Computed values

an AuBi₈Ni₃(0001) slab in R-3, no. 148 (d_slab = 11.2 Å) was studied in WC (remark: doubtful: the cells may differ in a second way, such as a distortion that only some of them made, so their differences needn't come from the stated change), where its DOS within ~0.2 eV of EF equals 0.669 states/eV per atom.

Within r2SCAN+SOC, the (101) surface of Nb4VRu in P4/mmm (9.0 Å film) is found to have a DOS within ~0.2 eV of EF of 0.880 states/eV per atom.